r2SCAN+U predicts that LaBi3Ni4O12 (P1, #1) has a thermal-conductivity-weighted median phonon mean free path Λ50 at room temperature (Boltzmann transport, r2SCAN with Hubbard U) of 18.6 nm and a Γ_4ph/Γ_total of heat-carrying phonons at room temperature (r2SCAN+U, BTE) of 14.3 %.

r2SCAN+U gives Li5Cu6(P2O7)4 (P-1, #2) a thermal-conductivity-weighted median phonon mean free path Λ50 at room temperature (Boltzmann transport, r2SCAN with Hubbard U) of 14.9 nm and a Γ_4ph/Γ_total of heat-carrying phonons at room temperature (r2SCAN+U, BTE) of 15.0 %.

r2SCAN+U predicts that Mn5(AsO4)3Cl (P63/m, #176) has a thermal-conductivity-weighted median phonon mean free path Λ50 at room temperature (Boltzmann transport, r2SCAN with Hubbard U) of 20.7 nm and a Γ_4ph/Γ_total of heat-carrying phonons at room temperature (r2SCAN+U, BTE) of 7.9 %.

r2SCAN+U gives Ni2Mn3O8 (C2/m, #12) a thermal-conductivity-weighted median phonon mean free path Λ50 at room temperature (Boltzmann transport, r2SCAN with Hubbard U) of 115.2 nm and a Γ_4ph/Γ_total of heat-carrying phonons at room temperature (r2SCAN+U, BTE) of 3.0 %.